Formula; Space group; Theory; Absorption threshold for vertical transitions at α = 1 μm⁻¹ [eV]; Computed absorption edge offset above Eg [eV]; Absorption threshold for vertical transitions at α = 10 μm⁻¹ [eV]; α_direct at λ = 589 nm [per μm]; Ideal solar cell efficiency for a 0.5 μm thick absorber with direct absorption only [%]
AgGaSiSe4; I-4; r2SCAN+rVV10 shifted to the HSE06 gap; 2.95; 0.15; 3.40; 0.00; 4.8
K3AcU2O9; P-3m1; r2SCAN shifted to the HSE06 gap; 4.43; 0.71; 4.70; 0.00; 0.0
C14H38N4NiO10; P-1; r2SCAN+rVV10 shifted to the HSE06 gap; 5.27; 2.47; 5.90; 0.00; 0.4
BiFeSc2O6; R3; r2SCAN+U shifted to the HSE06 gap; 3.01; 0.05; 3.16; 0.00; 4.5
C11H11N3S2; P-1; r2SCAN+rVV10 shifted to the HSE06 gap; 3.74; 0.04; 3.78; 0.00; 0.4
C17H14N4S; P21; r2SCAN+rVV10 shifted to the HSE06 gap; 3.00; 0.19; 3.08; 0.00; 4.9
C7H7KO6S; P-1; r2SCAN+rVV10 shifted to the HSE06 gap; 4.36; 0.00; 4.40; 0.00; 0.0
C6H12N5NaO5; P-1; r2SCAN+rVV10 shifted to the HSE06 gap; 3.84; 0.02; 3.84; 0.00; 0.2
Kurrol's salt (NaPO3); P21/c; r2SCAN shifted to the HSE06 gap; 7.94; 0.87; 8.94; 0.00; 0.0
Fr2ScF5; P4/mmm; r2SCAN shifted to the HSE06 gap; 7.99; 0.22; 8.71; 0.00; 0.0
HTB-FeF3; Cmcm; r2SCAN+U shifted to the HSE06 gap; 5.10; 0.07; 5.53; 0.00; 0.0
NiFe2(PO4)2; P2_1/c; r2SCAN+U shifted to the HSE06 gap; 3.57; 0.01; 5.64; 0.00; 0.7